Relaxed structures from a DFT study of interstitial Na at the perfect screw dislocation in Ge (Fd-3m)

They can include metastable forms and reference structures, such as a clean host or a free molecule. Learned potentials proposed many of the starting structures, and made any amorphous part.

The defect in the dipole's cell (Ge576Na, charge +1), relaxed in r2SCAN:
577
Lattice="21.2816 -19.7002 2.0054 20.7081 19.7002 -2.014 0 0 16.0607" pbc="T T T"
Ge 30.171 10.262 -0.998
Ge 27.836 9.493 -0.768
Ge 13.869 6.896 -0.659
Ge 13.875 9.353 -0.724
Ge 25.517 6.2 -0.558
Ge 16.19 10.202 -0.584
Ge 23.174 10.289 -0.565
Ge 16.19 12.663 -0.55
Ge 25.486 13.594 -0.605
Ge 18.554 6.137 -0.489
Ge 20.867 6.984 -0.477
Ge 20.857 9.443 -0.522
Ge 23.166 12.75 -0.513
Ge 18.503 13.506 -0.472
Ge 18.586 3.68 -0.343
Ge 18.479 15.964 -0.336
Ge 20.784 16.822 -0.313
Ge 20.72 19.277 -0.056
Ge 14.192 -0.474 0.049
Ge 16.45 0.379 -0.034
Ge 40.816 0.405 0.002
Ge 5.838 0.472 0.085
Ge 30.087 0.578 0.318
Ge 25.755 -3.66 0.409
Ge 14.117 -2.937 0.374
Ge 5.715 2.92 0.373
Ge 36.081 3.626 0.408
Ge 28.074 -2.808 0.555
Ge 33.769 2.75 0.555
Ge 8.048 3.668 0.629
Ge 11.827 -6.291 0.75
Ge 11.837 -3.872 0.669
Ge 8.046 6.147 0.732
Ge 30.463 -6.979 0.87
Ge 31.346 7.001 0.905
Ge 10.361 9.413 1.009
Ge 31.356 9.458 0.965
Ge 9.472 -6.978 1.087
Ge 10.361 6.947 1.09
Ge 32.78 -6.188 1.232
Ge 28.987 6.319 1.235
Ge 12.699 10.181 1.236
Ge 32.784 -3.712 1.342
Ge 26.673 10.299 1.292
Ge 7.064 -2.772 1.44
Ge 12.754 2.796 1.404
Ge 28.928 3.906 1.395
Ge 15.053 6.101 1.397
Ge 17.364 9.399 1.441
Ge 24.348 9.477 1.426
Ge 26.673 12.766 1.351
Ge 15.015 13.478 1.445
Ge 15.072 3.641 1.549
Ge 22.039 6.17 1.539
Ge 17.371 6.94 1.492
Ge 24.352 7.018 1.461
Ge 19.679 10.243 1.485
Ge 19.67 12.701 1.529
Ge 21.983 13.547 1.52
Ge 4.749 -3.638 1.564
Ge 35.112 -2.943 1.586
Ge 26.672 2.919 1.605
Ge 10.755 -0.566 1.674
Ge 19.758 2.857 1.701
Ge 22.063 3.71 1.678
Ge 21.951 16.004 1.663
Ge 35.001 -0.494 1.885
Ge 26.633 0.454 1.912
Ge 17.543 -0.454 2.035
Ge 24.374 -0.399 1.992
Ge 2.293 0.439 1.988
Ge 12.973 0.369 1.964
Ge 19.843 0.403 1.979
Ge 37.314 0.375 1.986
Ge 6.974 -0.339 2.115
Ge 20.043 -16.841 2.276
Ge 22.348 -15.984 2.297
Ge 22.236 -3.7 2.302
Ge 17.597 -2.91 2.277
Ge 24.541 -2.845 2.346
Ge 22.321 -13.526 2.434
Ge 19.956 -7 2.439
Ge 22.27 -6.157 2.449
Ge 15.289 -3.752 2.383
Ge 37.265 2.823 2.361
Ge 4.545 3.74 2.387
Ge 17.66 -12.764 2.479
Ge 24.636 -12.686 2.51
Ge 17.65 -10.302 2.53
Ge 24.634 -10.225 2.544
Ge 19.968 -9.46 2.485
Ge 15.304 -6.208 2.524
Ge 15.338 -13.604 2.576
Ge 26.956 -6.924 2.618
Ge 10.626 -2.89 2.616
Ge 12.988 -9.487 2.742
Ge 26.951 -9.383 2.684
Ge 12.99 -7.038 2.745
Ge 29.311 -3.657 2.689
Ge 32.546 3.651 2.679
Ge 29.294 -6.131 2.812
Ge 9.201 3.005 2.763
Ge 32.547 6.121 2.816
Ge 9.104 0.596 3.048
Ge 30.092 0.601 2.958
Ge 30.17 10.282 3.029
Ge 33.986 -7.066 3.235
Ge 8.298 -6.124 3.167
Ge 30.201 3.009 3.25
Ge 11.55 6.109 3.169
Ge 8.315 -3.65 3.285
Ge 11.553 3.639 3.315
Ge 27.831 7.045 3.305
Ge 13.868 9.387 3.295
Ge 27.838 9.502 3.284
Ge 31.62 -2.899 3.357
Ge 13.875 6.923 3.362
Ge 16.191 10.209 3.432
Ge 23.17 10.281 3.449
Ge 25.482 13.582 3.399
Ge 18.546 6.129 3.524
Ge 25.514 6.21 3.468
Ge 20.86 6.977 3.534
Ge 20.853 9.436 3.49
Ge 16.185 12.668 3.464
Ge 23.164 12.741 3.499
Ge 18.498 13.513 3.544
Ge 36.287 -3.763 3.59
Ge 3.545 -2.836 3.632
Ge 16.263 2.816 3.617
Ge 25.52 3.752 3.605
Ge 38.593 -2.915 3.694
Ge 23.222 2.894 3.713
Ge 18.574 3.67 3.668
Ge 18.475 15.973 3.682
Ge 20.779 16.826 3.707
Ge 38.542 -0.457 3.937
Ge 27.961 -0.347 3.867
Ge 3.38 -0.392 3.985
Ge 21.001 -0.423 4.019
Ge 16.311 0.37 3.988
Ge 23.282 0.439 3.987
Ge 33.972 0.373 4.011
Ge 40.841 0.402 3.99
Ge 20.699 19.279 3.987
Ge 13.992 -0.489 4.099
Ge 5.638 0.459 4.066
Ge 23.522 -16.808 4.277
Ge 18.869 -16.026 4.32
Ge 18.764 -3.732 4.302
Ge 21.069 -2.878 4.277
Ge 31.761 -0.575 4.297
Ge 18.791 -6.189 4.44
Ge 25.74 -3.645 4.419
Ge 14.114 -2.937 4.388
Ge 5.713 2.921 4.391
Ge 36.072 3.648 4.431
Ge 18.836 -13.566 4.465
Ge 25.807 -13.504 4.52
Ge 21.152 -12.72 4.453
Ge 21.142 -10.26 4.495
Ge 23.461 -9.418 4.536
Ge 16.476 -7.027 4.519
Ge 23.453 -6.956 4.482
Ge 28.057 -2.783 4.535
Ge 14.168 -12.781 4.631
Ge 16.482 -9.487 4.554
Ge 25.773 -6.112 4.578
Ge 11.78 -3.683 4.646
Ge 33.754 2.801 4.581
Ge 28.129 -12.69 4.694
Ge 14.166 -10.326 4.697
Ge 28.129 -10.233 4.708
Ge 7.992 3.857 4.685
Ge 11.782 -6.161 4.752
Ge 8.001 6.276 4.762
Ge 30.468 -6.992 4.888
Ge 31.353 6.961 4.891
Ge 30.459 -9.453 4.963
Ge 10.365 9.421 5.024
Ge 31.356 9.427 4.967
Ge 9.465 -6.954 5.117
Ge 10.356 6.961 5.098
Ge 32.823 -6.306 5.224
Ge 32.836 -3.886 5.298
Ge 29.036 6.167 5.251
Ge 12.696 10.196 5.277
Ge 26.652 10.328 5.309
Ge 7.074 -2.814 5.422
Ge 29.027 3.689 5.357
Ge 15.051 6.086 5.411
Ge 24.34 9.478 5.444
Ge 26.655 12.781 5.373
Ge 12.765 2.758 5.452
Ge 17.37 6.934 5.509
Ge 24.341 7.019 5.479
Ge 17.364 9.396 5.455
Ge 19.682 10.241 5.499
Ge 19.674 12.702 5.54
Ge 15.018 13.477 5.467
Ge 21.989 13.551 5.532
Ge 4.755 -3.658 5.565
Ge 35.112 -2.944 5.597
Ge 26.699 2.923 5.608
Ge 15.081 3.62 5.57
Ge 22.029 6.174 5.554
Ge 9.073 0.55 5.689
Ge 19.746 2.857 5.713
Ge 22.048 3.716 5.691
Ge 21.962 16.011 5.675
Ge 35.192 -0.48 5.92
Ge 26.815 0.473 5.886
Ge 17.535 -0.458 6.001
Ge 6.857 -0.386 5.98
Ge 24.501 -0.392 6
Ge 19.818 0.402 5.969
Ge 37.449 0.375 6.005
Ge 12.856 0.324 6.128
Ge 2.29 0.437 6.056
Ge 20.051 -16.845 6.286
Ge 22.355 -15.994 6.308
Ge 22.244 -3.691 6.321
Ge 17.588 -2.912 6.284
Ge 22.328 -13.535 6.447
Ge 15.283 -3.76 6.402
Ge 24.555 -2.839 6.37
Ge 37.282 2.819 6.361
Ge 4.542 3.739 6.4
Ge 17.66 -12.753 6.497
Ge 24.642 -12.693 6.525
Ge 17.652 -10.294 6.547
Ge 19.97 -9.453 6.503
Ge 19.96 -6.995 6.458
Ge 15.302 -6.217 6.531
Ge 22.276 -6.151 6.466
Ge 15.342 -13.592 6.601
Ge 24.632 -10.235 6.558
Ge 26.949 -6.957 6.625
Ge 9.202 2.873 6.63
Ge 12.979 -9.492 6.723
Ge 26.958 -9.422 6.692
Ge 12.979 -7.032 6.708
Ge 29.269 -3.672 6.668
Ge 32.511 3.647 6.713
Ge 29.273 -6.142 6.817
Ge 10.627 -3.018 6.78
Ge 32.525 6.121 6.834
Ge 31.73 -0.626 6.929
Ge 30.171 10.259 7.032
Ge 10.727 -0.61 7.064
Ge 8.276 -6.118 7.195
Ge 31.621 -3.036 7.216
Ge 11.529 6.105 7.177
Ge 33.984 -7.051 7.289
Ge 8.275 -3.65 7.335
Ge 11.513 3.632 7.298
Ge 27.827 7.041 7.256
Ge 13.874 9.354 7.304
Ge 27.835 9.491 7.262
Ge 30.197 2.885 7.364
Ge 13.868 6.897 7.37
Ge 16.189 10.202 7.447
Ge 25.485 13.597 7.428
Ge 18.553 6.137 7.543
Ge 25.517 6.201 7.472
Ge 20.856 9.444 7.51
Ge 23.172 10.29 7.468
Ge 16.189 12.662 7.479
Ge 23.165 12.751 7.518
Ge 36.285 -3.765 7.596
Ge 3.566 -2.839 7.638
Ge 16.281 2.824 7.645
Ge 25.52 3.743 7.608
Ge 20.866 6.984 7.555
Ge 18.503 13.505 7.558
Ge 38.587 -2.914 7.718
Ge 23.218 2.892 7.713
Ge 18.585 3.68 7.69
Ge 18.479 15.964 7.694
Ge 20.783 16.822 7.718
Ge 33.851 0.323 7.868
Ge 38.54 -0.461 7.998
Ge 3.521 -0.391 8.008
Ge 20.979 -0.423 8.009
Ge 27.831 -0.398 8.014
Ge 16.45 0.378 7.998
Ge 23.278 0.435 7.955
Ge 40.819 0.404 8.032
Ge 20.72 19.277 7.975
Ge 14.191 -0.474 8.08
Ge 5.838 0.472 8.115
Ge 30.048 0.548 8.249
Ge 23.517 -16.806 8.303
Ge 18.877 -16.021 8.329
Ge 18.756 -3.727 8.314
Ge 21.062 -2.877 8.289
Ge 25.743 -3.671 8.436
Ge 14.117 -2.938 8.404
Ge 5.715 2.92 8.404
Ge 36.076 3.627 8.428
Ge 18.842 -13.564 8.475
Ge 25.809 -13.504 8.545
Ge 21.155 -12.721 8.463
Ge 21.143 -10.263 8.507
Ge 23.46 -9.423 8.549
Ge 16.467 -7.028 8.536
Ge 23.449 -6.964 8.498
Ge 18.782 -6.186 8.454
Ge 14.15 -12.77 8.648
Ge 16.475 -9.487 8.57
Ge 25.77 -6.132 8.59
Ge 28.061 -2.826 8.571
Ge 33.763 2.756 8.552
Ge 14.147 -10.302 8.709
Ge 11.837 -3.873 8.7
Ge 8.048 3.668 8.66
Ge 28.123 -12.67 8.762
Ge 28.125 -10.218 8.753
Ge 11.827 -6.292 8.78
Ge 8.046 6.146 8.762
Ge 30.462 -6.984 8.894
Ge 31.351 6.979 8.912
Ge 30.462 -9.45 8.979
Ge 10.36 9.413 9.039
Ge 31.358 9.441 8.986
Ge 9.472 -6.98 9.118
Ge 10.361 6.946 9.121
Ge 32.784 -6.202 9.245
Ge 28.996 6.294 9.248
Ge 32.8 -3.732 9.32
Ge 28.95 3.871 9.282
Ge 12.698 10.181 9.265
Ge 26.673 10.298 9.32
Ge 12.753 2.797 9.435
Ge 15.052 6.103 9.428
Ge 26.673 12.765 9.381
Ge 7.063 -2.771 9.472
Ge 17.37 6.941 9.523
Ge 24.353 7.017 9.491
Ge 17.363 9.399 9.472
Ge 24.348 9.477 9.457
Ge 19.678 10.243 9.516
Ge 15.014 13.476 9.475
Ge 4.749 -3.636 9.596
Ge 35.116 -2.946 9.611
Ge 26.687 2.917 9.615
Ge 15.071 3.642 9.581
Ge 22.04 6.169 9.57
Ge 19.669 12.701 9.56
Ge 21.981 13.548 9.551
Ge 10.755 -0.566 9.705
Ge 19.76 2.857 9.733
Ge 22.065 3.71 9.71
Ge 21.95 16.004 9.695
Ge 35.002 -0.494 9.885
Ge 26.632 0.454 9.938
Ge 24.374 -0.4 10.023
Ge 2.293 0.439 10.019
Ge 12.973 0.369 9.995
Ge 19.843 0.403 10.013
Ge 37.316 0.372 10.009
Ge 17.542 -0.454 10.067
Ge 6.974 -0.338 10.146
Ge 20.043 -16.841 10.304
Ge 22.348 -15.985 10.327
Ge 22.235 -3.701 10.332
Ge 17.596 -2.911 10.308
Ge 15.289 -3.754 10.414
Ge 24.541 -2.847 10.375
Ge 37.265 2.821 10.377
Ge 4.544 3.739 10.418
Ge 22.32 -13.527 10.464
Ge 17.658 -12.764 10.507
Ge 24.635 -12.689 10.541
Ge 19.967 -9.461 10.515
Ge 19.955 -7.001 10.469
Ge 22.269 -6.158 10.479
Ge 15.337 -13.605 10.6
Ge 17.648 -10.302 10.56
Ge 24.631 -10.23 10.574
Ge 26.948 -6.936 10.648
Ge 15.302 -6.211 10.555
Ge 10.626 -2.89 10.646
Ge 26.948 -9.392 10.714
Ge 29.283 -3.685 10.708
Ge 32.542 3.649 10.685
Ge 12.986 -9.493 10.769
Ge 12.989 -7.042 10.774
Ge 29.286 -6.154 10.839
Ge 9.201 3.006 10.794
Ge 32.545 6.12 10.838
Ge 30.113 0.544 10.862
Ge 9.104 0.597 11.079
Ge 30.174 10.276 11.05
Ge 8.298 -6.124 11.196
Ge 30.163 3.01 11.18
Ge 11.55 6.11 11.2
Ge 33.985 -7.067 11.261
Ge 8.315 -3.65 11.315
Ge 31.62 -3.03 11.349
Ge 11.553 3.64 11.345
Ge 27.837 7.033 11.317
Ge 13.866 9.392 11.328
Ge 27.843 9.492 11.306
Ge 13.873 6.927 11.394
Ge 25.482 13.581 11.429
Ge 25.519 6.206 11.495
Ge 20.853 9.436 11.521
Ge 16.19 10.21 11.463
Ge 23.17 10.28 11.479
Ge 16.183 12.669 11.495
Ge 23.164 12.74 11.529
Ge 36.285 -3.765 11.617
Ge 16.264 2.816 11.648
Ge 25.538 3.748 11.624
Ge 18.546 6.13 11.555
Ge 20.861 6.977 11.565
Ge 18.496 13.514 11.575
Ge 38.591 -2.915 11.724
Ge 3.544 -2.835 11.664
Ge 23.235 2.893 11.74
Ge 18.575 3.67 11.7
Ge 18.472 15.974 11.714
Ge 20.776 16.826 11.738
Ge 27.986 -0.35 11.879
Ge 38.539 -0.457 11.965
Ge 3.38 -0.392 12.016
Ge 16.311 0.37 12.019
Ge 23.291 0.439 12.02
Ge 33.986 0.361 12.026
Ge 40.839 0.401 12.02
Ge 20.696 19.28 12.018
Ge 13.992 -0.49 12.129
Ge 21.007 -0.422 12.052
Ge 5.637 0.459 12.098
Ge 31.807 -0.729 12.185
Ge 23.522 -16.809 12.307
Ge 18.868 -16.026 12.348
Ge 18.766 -3.731 12.333
Ge 21.072 -2.877 12.308
Ge 25.743 -3.645 12.448
Ge 14.114 -2.937 12.418
Ge 5.712 2.922 12.421
Ge 18.834 -13.566 12.493
Ge 21.151 -12.721 12.483
Ge 21.141 -10.26 12.525
Ge 16.477 -7.027 12.549
Ge 23.452 -6.956 12.513
Ge 18.792 -6.189 12.471
Ge 36.098 3.654 12.459
Ge 25.807 -13.505 12.551
Ge 16.481 -9.487 12.584
Ge 23.46 -9.419 12.566
Ge 25.773 -6.114 12.608
Ge 28.062 -2.784 12.564
Ge 33.777 2.828 12.596
Ge 14.167 -12.783 12.656
Ge 28.128 -12.693 12.725
Ge 14.165 -10.326 12.726
Ge 28.127 -10.236 12.739
Ge 11.781 -3.684 12.676
Ge 7.992 3.857 12.716
Ge 11.782 -6.163 12.781
Ge 8.001 6.276 12.794
Ge 30.465 -6.998 12.921
Ge 31.358 6.971 12.913
Ge 30.457 -9.458 12.994
Ge 31.357 9.436 12.995
Ge 9.466 -6.959 13.144
Ge 10.356 6.961 13.13
Ge 10.365 9.421 13.057
Ge 32.825 -6.326 13.26
Ge 32.841 -3.908 13.344
Ge 29.041 6.187 13.276
Ge 12.695 10.198 13.313
Ge 26.656 10.321 13.334
Na 31.153 1.599 13.414
Ge 29.02 3.717 13.395
Ge 15.051 6.087 13.441
Ge 26.657 12.777 13.4
Ge 7.074 -2.814 13.452
Ge 12.765 2.758 13.482
Ge 17.37 6.934 13.539
Ge 24.345 7.016 13.507
Ge 17.364 9.397 13.485
Ge 24.343 9.476 13.473
Ge 19.682 10.241 13.529
Ge 15.017 13.478 13.5
Ge 4.756 -3.659 13.596
Ge 35.113 -2.947 13.627
Ge 26.703 2.921 13.64
Ge 15.081 3.62 13.6
Ge 22.032 6.173 13.583
Ge 19.674 12.702 13.57
Ge 21.99 13.551 13.562
Ge 9.072 0.549 13.719
Ge 19.753 2.858 13.743
Ge 22.057 3.715 13.719
Ge 21.961 16.011 13.704
Ge 26.849 0.472 13.917
Ge 17.538 -0.457 14.031
Ge 35.187 -0.483 13.955
Ge 6.856 -0.387 14.01
Ge 24.523 -0.39 14.029
Ge 19.82 0.403 13.999
Ge 37.447 0.371 14.036
Ge 2.288 0.437 14.087
Ge 12.855 0.324 14.158
Ge 20.048 -16.846 14.315
Ge 22.354 -15.994 14.338
Ge 17.589 -2.911 14.314
Ge 15.284 -3.758 14.432
Ge 22.25 -3.688 14.351
Ge 24.564 -2.836 14.402
Ge 37.283 2.814 14.4
Ge 4.541 3.739 14.431
Ge 22.326 -13.535 14.478
Ge 17.662 -12.752 14.527
Ge 19.971 -9.452 14.533
Ge 19.962 -6.993 14.489
Ge 22.279 -6.148 14.497
Ge 15.34 -13.584 14.629
Ge 24.641 -12.694 14.556
Ge 17.653 -10.291 14.578
Ge 24.631 -10.236 14.589
Ge 15.303 -6.215 14.561
Ge 26.957 -9.424 14.723
Ge 12.98 -7.029 14.737
Ge 26.946 -6.959 14.657
Ge 29.255 -3.678 14.705
Ge 9.202 2.872 14.661
Ge 12.982 -9.488 14.752
Ge 10.628 -3.019 14.809
Ge 32.534 3.739 14.823
Ge 29.27 -6.148 14.851
Ge 32.53 6.192 14.881
Ge 31.738 -0.689 15.036
Ge 10.726 -0.611 15.093
Ge 8.277 -6.121 15.222
Ge 11.53 6.104 15.208
Ge 33.981 -7.047 15.335
Ge 31.611 -3.087 15.269
Ge 11.513 3.632 15.328
Ge 27.826 7.042 15.289
Ge 8.276 -3.652 15.364
Ge 30.161 3 15.53
Ge 36.281 -3.764 15.633
Ge 25.528 3.743 15.643
Ge 38.585 -2.913 15.75
Ge 3.566 -2.839 15.668
Ge 16.282 2.824 15.673
Ge 23.223 2.892 15.745
Ge 33.857 0.311 15.917
Ge 38.535 -0.46 16.034
Ge 3.52 -0.391 16.038
Ge 20.984 -0.421 16.037
Ge 23.287 0.436 15.982
Ge 27.87 -0.373 16.059
Ge 23.515 -16.806 16.333
Ge 18.759 -3.724 16.344
Ge 21.065 -2.874 16.318
Ge 18.877 -16.021 16.36
Ge 18.841 -13.563 16.506
Ge 21.156 -12.719 16.493
Ge 21.145 -10.261 16.538
Ge 23.454 -6.959 16.529
Ge 18.786 -6.182 16.485
Ge 25.809 -13.503 16.576
Ge 16.481 -9.479 16.602
Ge 23.462 -9.419 16.58
Ge 16.47 -7.022 16.566
Ge 25.775 -6.124 16.622
Ge 14.166 -12.751 16.684
Ge 14.154 -10.287 16.741
Ge 28.123 -12.669 16.793
Ge 28.125 -10.216 16.785
Ge 30.463 -9.446 17.011
